DFT results

Task: estimate the r²SCAN result for GdNiGa2 (Cmcm).
Answer: density ρ 8.44 g/cm3, energy relative to the most stable decomposition products 21 meV per atom, cohesion energy 4.24 eV atom⁻¹ and density of states at the Fermi energy 0.36 per eV per atom

Task: estimate the r²SCAN result for orthorhombic Tl2Cu2GeTe4 (Fmm2, orthorhombic).
Answer: density ρ 7.31 g/cm3, energy relative to the most stable decomposition products 31 meV per atom and cohesion energy 2.96 eV atom⁻¹

Q: What does r²SCAN give for trigonal RbK2SmV2O8 (P-3m1, trigonal)?
A: The density ρ is 3.76 g/cm3 and the energy relative to the most stable decomposition products is 9 meV per atom.

Task: estimate the r²SCAN result for rhombohedral BaAl2O(BO3)2 (R32, rhombohedral).
Answer: density ρ 3.02 g/cm3, energy relative to the most stable decomposition products 17 meV per atom and cohesion energy 6.50 eV atom⁻¹

Task: estimate the r2SCAN+rVV10 result for tetragonal RbBC4N4 (I41/a, tetragonal).
Answer: density ρ 1.67 g/cm3, energy relative to the most stable decomposition products 601 meV per atom and cohesion energy 5.56 eV atom⁻¹
In experiments on it, the density is 1.764 g/cm³ (tetragonal, calculated from X-ray cell).

Task: estimate the r²SCAN result for trigonal Rb24La7YSb16O48 (P-3m1, trigonal).
Answer: density ρ 4.73 g/cm3, energy relative to the most stable decomposition products 1 meV per atom and cohesion energy 4.50 eV atom⁻¹

Task: estimate the r²SCAN result for cubic Pr2Zr2O7 (Fd-3m, cubic).
Answer: density ρ 6.14 g/cm3 and energy relative to the most stable decomposition products -40 meV per atom
Experiment gives Pr2Zr2O7 (Fd-3m) a density of 6270 kg/m³.

Q: What does r²SCAN give for monoclinic Ti6C5H (C2/m, monoclinic)?
A: The density ρ is 4.74 g/cm3, the cohesion energy is 6.69 eV atom⁻¹ and the density of states at the Fermi energy is 0.317 per eV per atom.

Task: estimate the r²SCAN result for rhombohedral Ba2Zr7O16 (R-3, rhombohedral).
Answer: density ρ 5.89 g/cm3, energy relative to the most stable decomposition products 34 meV per atom and cohesion energy 7.22 eV atom⁻¹

Q: What does r²SCAN give for cubic perovskite BaBiO3?
A: The density ρ is 7.83 g/cm3, the energy relative to the most stable decomposition products is 28 meV per atom, the cohesion energy is 4.51 eV atom⁻¹ and the density of states at the Fermi energy is 0.16 per eV per atom.
Measurements on BaBiO3 (orthorhombic) find a density of 7.88 g/cm³.

Task: estimate the r2SCAN+rVV10 result for hexagonal CsSb4O6I (P6/mmm, hexagonal).
Answer: density ρ 5.02 g/cm3, energy relative to the most stable decomposition products 37 meV per atom and cohesion energy 3.98 eV atom⁻¹

Task: estimate the r²SCAN result for TiSnO3 (I4/m).
Answer: density ρ 4.95 g/cm3, energy relative to the most stable decomposition products 51 meV per atom and cohesion energy 5.80 eV atom⁻¹

Task: estimate the r²SCAN result for Ruddlesden-Popper SrNdCoO4 (I4mm, tetragonal).
Answer: density ρ 6.81 g/cm3 and energy relative to the most stable decomposition products -19 meV per atom

Task: estimate the r²SCAN result for tetragonal Zr8N5 (P-4m2, tetragonal).
Answer: density ρ 6.82 g/cm3, energy relative to the most stable decomposition products 31 meV per atom, cohesion energy 6.87 eV atom⁻¹ and density of states at the Fermi energy 0.44 per eV per atom

Q: What does r2SCAN+rVV10 give for orthorhombic Ba2In2O5 (Ima2, orthorhombic)?
A: The density ρ is 6.40 g/cm3, the energy relative to the most stable decomposition products is 10 meV per atom and the cohesion energy is 5.04 eV atom⁻¹.

Q: What does r²SCAN give for SrLaCl5 (C2/c)?
A: The density ρ is 3.63 g/cm3, the energy relative to the most stable decomposition products is 46 meV per atom and the cohesion energy is 4.52 eV atom⁻¹.